Calculated properties

* AlGa$_3$O$_6$ (Cm): GGA-PBE shortest bond length from Ga to its first coordination sphere 1.855 Å, longest Ga bond length in the first coordination shell 2.098 Å
* InGaAl2P4 (Pm): DFT-LDA shortest bond length from Ga to its first coordination sphere 2.359 Å, longest Ga bond length in the first coordination shell 2.378 Å
* GaAlN$_2$O$_8$ (C2): GGA-PBE shortest bond length from Ga to its first coordination sphere 1.871 Å, longest Ga bond length in the first coordination shell 1.928 Å
* Sc$_2$InGa$_3$N$_6$ (Pm): GGA-PBEsol shortest bond length from Ga to its first coordination sphere 2.073 Å, longest Ga bond length in the first coordination shell 2.205 Å
* In2Ga4P5As (Cm): GGA-PBEsol shortest bond length from Ga to its first coordination sphere 2.319 Å, longest Ga bond length in the first coordination shell 2.416 Å
* In$_2$Ga$_4$Se$_3$S$_3$, sheet, uniaxial Δa/a$_0$ = +6% at fixed transverse dimensions, with a the shortest lattice vector: GGA-PBEsol (remark: doubtful) shortest bond length from Ga to its first coordination sphere 2.315 Å
* α-Ga$_4$GeO$_8$ (C2/m): GGA-PBE shortest bond length from Ga to its first coordination sphere 1.844 Å, longest Ga bond length in the first coordination shell 2.117 Å
* GaAl2P3 (Cm): GGA-PBE shortest bond length from Ga to its first coordination sphere 2.383 Å, longest Ga bond length in the first coordination shell 2.394 Å
* CuGaW$_2$O$_8$ (P2): GGA-PBE shortest bond length from Ga to its first coordination sphere 1.993 Å, longest Ga bond length in the first coordination shell 2.080 Å
* CuGaSiO4 (Cc, monoclinic): GGA-PBE shortest bond length from Ga to its first coordination sphere 1.853 Å, longest Ga bond length in the first coordination shell 2.007 Å
* Ga$_5$AlN$_6$ (Cm): GGA-PBE shortest bond length from Ga to its first coordination sphere 1.957 Å, longest Ga bond length in the first coordination shell 1.990 Å
* Ga$_3$PAs$_2$ (Cm): GGA-PBE shortest bond length from Ga to its first coordination sphere 2.390 Å, longest Ga bond length in the first coordination shell 2.498 Å